Task: estimate the vdW-DF-cx result for triclinic AgAu₃Al₄S₂Te₆ (P1, triclinic) (remark: doubtful: it includes the strain energy of another functional's geometry).
Answer: energy of mixing from Ag2Al2STe3 and Au2Al2STe3 in the P1 structure 20.54 meV/atom